Calculated properties

Calculations on a Si dangling bond with three O neighbors and an added S atom near the polar 4H-SiC/SiO$_{2}$ interface (4.6 Å into a-SiO$_{2}$ from interface 1, SiO$_{2}$/4H-SiC(0001) (Si face)) with TASK (remark: one site in one model; a lower structure may be missing; the same calculation in HSE06 missed its lab check) yield an E(0/-1) − E$_{V}$ in terms of the 4H-SiC valence band edge of 1.32 eV.